Compound; Case; Method; Remark; Result
Si(111), with one H on each top Si atom; recoil ejection of H from the surface, kick 50° from the outward normal at a random open azimuth to the H atom, which has 1 H-Si bond to the surface and is outermost, 1.15 nm² cell at 0 K; r2SCAN molecular dynamics; "this method missed its lab check on differences between elements' cohesive energies; a weaker kick sends it skimming sideways, and might free it in the end"; "threshold recoil energy 4.68 eV; ratio of the threshold recoil energy to the frozen-atom removal energy 1.34"
reconstruction of clean monoclinic HfO₂(001) in which 2 F were then put in place of O at 8.5 per nm²; recoil ejection of HfF5 from the surface, kick along the outward normal to the group HfF5 as a whole with ligands that it shared with its neighbours, which has 1 Hf-O, 1 Hf-F and 5 F-Hf bonds to the surface and whose Hf lies 1.57 Å below the highest atom, 1.06 nm² cell at 0 K; r2SCAN molecular dynamics; "not checked against measurements; may be off, as the trajectory didn't conserve energy well; a weaker kick sends it skimming sideways, and might free it in the end; the threshold for a recoil of one of its atoms alone could be quite different"; threshold recoil energy (at which the Hf leaves as HfF4) 9.29 eV